{"compound": "Pm-3m TaIr3(110) on F-43m AlAs(110)", "method": "r²SCAN+rVV10", "shortest distance across [Å]": 2.30, "interface dipole [eV]": -0.14}
{"compound": "Bi2Ir2O7(111) (Fd-3m)/K(111) (Im-3m)", "method": "r²SCAN+rVV10", "work of separation [J/m²]": 1.97, "shortest distance across [Å]": 2.50, "contact potential [eV]": 3.48}
{"compound": "film of Ti3Rh5 on ZnO(10-10)", "method": "r²SCAN with HSE06 band edges", "remark": "this method failed its lab check", "electron barrier [eV]": -0.18, "hole barrier [eV]": 2.68}
{"compound": "InSiTe3(0001) (P-31m)/MoTe2(0001) (P6_3/mmc) heterostructure", "method": "r²SCAN+rVV10 with HSE06 band edges", "valence offset (film less substrate) [eV]": -0.30, "conduction offset (film less substrate) [eV]": -0.63}
{"compound": "F as an interstitial at the interface of NiGe(212) on Ge(001)", "system": "1.55×10¹⁴ per cm²", "method": "DFT-HSE06", "remark": "another sort of site lies lower; the contact is strongly strained; an idealized interface; the same calculation in r2SCAN failed its lab check", "energy relative to the main interface site (as an interstitial, in the interior of Ge) [eV]": 1.41, "energy relative to the main interface site (as an interstitial, in the interface) [eV]": 0.00, "energy relative to the main interface site (as an interstitial, in the interior of NiGe) [eV]": 2.62}
{"compound": "Au(111) on YB6(111) (calcium hexaboride structure)", "method": "r²SCAN+rVV10", "work of separation [J/m²]": 1.51, "work of adhesion (at most twice the metal's surface energy) [J/m²]": 1.51, "spacing [Å]": 2.13}
{"compound": "film of MoSi2 on Si(110), with Mg segregation", "method": "r²SCAN with HSE06 band edges", "remark": "this method failed its lab check", "electron barrier [eV]": 0.46, "hole barrier [eV]": 0.66}
{"compound": "AgNbxSb1−xO3 (x = 0.5)/SrSnO3 heterostructure on a (001) KTaO3 substrate", "method": "a dielectric-dependent hybrid+SOC", "hole barrier from the first layer into the second [eV]": 1.221, "calculated first layer's gap [eV]": 2.952, "calculated second layer's gap [eV]": 4.530}
{"compound": "InTe(111) (Fm-3m)/PdTe2(0001) (P-3m1)", "method": "r²SCAN+rVV10", "work of separation [J/m²]": 0.76, "shortest distance across [Å]": 2.87, "contact potential [eV]": -0.70}
{"compound": "I4/mmm Pt2Si(100) on P42/mnm V8N(110)", "method": "r²SCAN+rVV10", "work of separation [J/m²]": 4.52, "shortest distance across [Å]": 2.40, "contact potential [eV]": 1.51}
{"compound": "BiOF(001) (P4/nmm)/CdCN2(01-12) (R-3m)", "method": "r²SCAN+rVV10", "work of separation [J/m²]": 0.52, "shortest distance across [Å]": 2.42, "interface dipole [eV]": -0.31}
{"compound": "ZrSi(010) (Cmcm)/Cu3Au(100) (Pm-3m)", "method": "r²SCAN+rVV10", "work of separation [J/m²]": 4.31, "shortest distance across [Å]": 2.41, "contact potential [eV]": -0.03}